Calculated properties

At the r2SCAN meta-GGA level, TiCrNb2C4 [C2/m, No. 12] shows a net magnetization of 0.26 Bohr magnetons per atom.
According to r2SCAN meta-GGA, TaOsAgO6 [P312] has a length of lattice vector a of 5.228 Å, a c of 4.804 Å, a density of 8.398 g/cm^3, a mean nearest-neighbour distance of 1.999 Å, a smallest first-neighbour distance of silver of 2.354 Å and a maximum first-shell Ag–neighbour separation r_max of 2.354 Å.